Q: What does DD-RSH-CAM give for Ga on B's site in zinc-blende BP (F-43m)?
A: The nearest-neighbor Ga-P distance (charge state 0) is 2.18 Å and the gallium displacement from the lattice site in the 0 charge state is 0.02 Å.